[r2SCAN meta-GGA] Zn at the Σ5 (210)[001] symmetric tilt grain boundary in bcc W, W-site substitution, solute areal density 1.11 nm⁻²: smallest distance between an zinc atom and any tungsten atom = 2.51 Å, zinc solute charge by Bader partitioning = -0.37 e, normal expansion relative to the clean grain boundary = -0.02 Å